TM run on VPt3 (P63/mmc) finished: magnetic moment = 0.25 μB/atom [experimental value: VPt3 (Cu3Au type, Pm-3m): saturation moment per atom = 0.0253 μB (atomically ordered)]
PBEsol run on Ti2Pd2Ag, film with its surfaces parallel to the (100) planes, approximately 15 Å thick, indexed in the ordered unit cell, with Cu on the outermost Pd sites finished: magnetic moment = 0.12 μB/atom
LDA run on PuTe (Fm-3m), (110) surface, 8.7 Å film finished: magnetic moment = 2.94 μB/atom
r2SCAN run on Fe3CoNi (R3m, rhombohedral), (11-20) slab, d_slab = 4.9 Å (remark: not the ground state) finished: magnetic moment = 2.27 μB/atom
PBEsol run on Rh5PtNi2 (Cm) finished: magnetic moment = 0.32 μB/atom
BEEF-vdW run on CoFe2Se4 (C2/m), (010) surface, 6.9 Å film finished: magnetic moment = 0.43 μB/atom
r2SCAN+rVV10 run on Mn2SbVO6 (P21/c, monoclinic) (remark: not the ground state) finished: magnetic moment = 1.20 μB/atom
PBEsol run on ScCoPtGa (F-43m, cubic), (110) slab, d_slab = 6.5 Å finished: magnetic moment = 0.00 μB/atom
LDA run on RuCo2Ag (P3m1, trigonal), (11-20) slab, d_slab = 6.6 Å finished: magnetic moment = 0.86 μB/atom
r2SCAN run on Ir2PtCo3 (P4/mmm, tetragonal) finished: magnetic moment = 1.41 μB/atom
r2SCAN run on Co5Pt6Cu, film with its surfaces parallel to the (010) planes, ~11 Å thick ({110} of the parent tetragonal lattice), outermost Co replaced by Ni (remark: doubtful: the cell isn't fully relaxed) finished: magnetic moment = 0.85 μB/atom
r2SCAN run on Co3Cu (P-6m2, hexagonal) finished: magnetic moment = 1.34 μB/atom
r2SCAN run on Ca3MnGa3Ge2 (P-62m, hexagonal), (10-10) slab, d_slab = 18.1 Å finished: magnetic moment = 0.42 μB/atom
LDA run on sodium copper trifluoride (Pnma, orthorhombic), (100) slab, d_slab = 5.6 Å finished: magnetic moment = 0.00 μB/atom
WC run on thallium cobalt trichloride (P63/mmc, hexagonal) finished: magnetic moment = 0.60 μB/atom
MGGAC run on Cr2TeO6 (P42/mnm) finished: magnetic moment = 0.67 μB/atom
optPBE-vdW run on MnCo4 (I4/m) finished: magnetic moment = 1.84 μB/atom
PBEsol run on YTiF6 (Fm-3m, cubic), (001) slab, d_slab = 8.2 Å finished: magnetic moment = 0.12 μB/atom
HSE06 run on Fe3As (P63/mmc, hexagonal), (10-10) slab, d_slab = 4.3 Å finished: magnetic moment = 2.10 μB/atom
BEEF-vdW run on CuCo6Pd (Amm2, orthorhombic) finished: magnetic moment = 1.32 μB/atom
PBEsol run on AgMnSe2 (P-3m1, trigonal), (10-10) slab, d_slab = 13.0 Å finished: magnetic moment = 1.00 μB/atom
r2SCAN+rVV10 run on CrMnSe4 (P2/m, monoclinic), freestanding sheet, 2L finished: magnetic moment = 0.87 μB/atom
PBEsol run on lanthanum vanadite (Pnma, orthorhombic) (remark: not the ground state) finished: magnetic moment = 0.40 μB/atom
HSE06 run on Rb2RuCl5Br (I4mm, tetragonal) finished: magnetic moment = 0.22 μB/atom